Simulation summary

LAK on r2SCAN geometries gives an O atom (bonded to 2 In and 1 Ga; to 2 In, 1 Ga and 1 Zn without the defect; 2.57 Å from the defect) at an O vacancy (charge 0; the missing O was bonded to 2 In, 1 Ga and 1 Zn; nearest metals Ga at 1.6 Å, Zn at 1.7 Å, In at 2.5 Å, In at 3.2 Å and Ga at 3.8 Å) in amorphous InGaZnO4 of low density (5.24 g/cm³) (remark: such values missed their lab check; a learned potential made the glass) an electric quadrupole coupling constant C_Q of the O-17 nucleus of 3.64 MHz.